{"compound": "L12 PdCu3", "space_group": "Pm-3m", "system": "Bi substituting for Pd, 1 in 8", "method": "r2SCAN meta-GGA", "substitutional energy [eV]": 1.5}
{"compound": "L12 Ni3Sn", "space_group": "Pm-3m", "system": "As substituting for Sn, 1 in 8", "method": "rSCAN", "remark": "doubtful: it includes the strain energy of another functional's geometry", "substitutional energy [eV]": 0.0}
{"compound": "CaZnF₅", "space_group": "C2/c", "system": "Al_Zn defect, substitution level 1/4", "method": "MACE-MPA-0 (machine-learned potential)", "substitutional energy [eV]": -7.8}
{"compound": "InGa5Al2N8", "space_group": "C222", "system": "P substituting for N (next to 1 Al, 2 Ga and 1 In), 1 in 16", "method": "DFT (PBEsol)", "substitutional energy [eV]": 2.4}
{"compound": "B-V2O5", "space_group": "C2/c", "system": "Ag substituting for V, 1 in 8", "method": "DFT (PBEsol)", "substitutional energy [eV]": 10.4}
{"compound": "CdMn₂Br₆", "system": "S_Br defect in a sheet, substitution level 1/24", "method": "r2SCAN meta-GGA", "substitutional energy [eV]": 1.7}
{"compound": "Ti₅Se₄", "space_group": "I4/m", "system": "Hf_Ti defect (7-fold site), substitution level 1/15", "method": "OFR2", "remark": "doubtful: it includes the strain energy of another functional's geometry", "substitutional energy [eV]": 0.3}
{"compound": "BiRuF₆", "space_group": "R-3", "system": "Ti_Ru defect, substitution level 1/4", "method": "SevenNet-l3i5+D3(BJ) (machine-learned potential)", "substitutional energy [eV]": -7.6}
{"compound": "V₂CdBr₆", "system": "Ti_V defect in a sheet, substitution level 1/10", "method": "MACE-MPA-0 (machine-learned potential)", "substitutional energy [eV]": -0.6}
{"compound": "CrF₅", "space_group": "C2/c", "system": "Cl_F defect (site 2 of 3), substitution level 1/30", "method": "DFT-LDA", "remark": "doubtful: it includes the strain energy of another functional's geometry", "substitutional energy [eV]": 2.0}
{"compound": "HfNbTi₃C₅", "space_group": "I4mm", "system": "Zr_Hf defect, substitution level 1/5", "method": "PET-MAD-S 1.6 (machine-learned potential)", "substitutional energy [eV]": 0.4}
{"compound": "ordered PbSn₂Se₂.₅Te₀.₅", "space_group": "P3m1", "system": "Au_Sn defect (site 2 of 4), substitution level 1/12", "method": "SG4", "substitutional energy [eV]": 1.5}